r2SCAN ΔSCF on r2SCAN+rVV10 geometries run on hydroxylated monoclinic HfO2(001), with 7.6 bridging OH per nm², Hf atom (bonded to 4 Cl, and to 3 O of the surface) of intact adsorbed HfCl4, coverage 0.95 per nm² (remark: its lab check passed, but had no case like this; partly dissociated, with a bond stretched by over 18%; less sure for a transition metal in a compound) finished: Hf 4f7/2 chemical shift referenced to the substrate's own Hf 4f7/2 line = 0.58 eV, initial-state contribution to the substrate-referenced hafnium 4f7/2 binding-energy shift = 0.49 eV, relaxation contribution to the Hf 4f7/2 chemical shift with respect to the substrate peak = 0.09 eV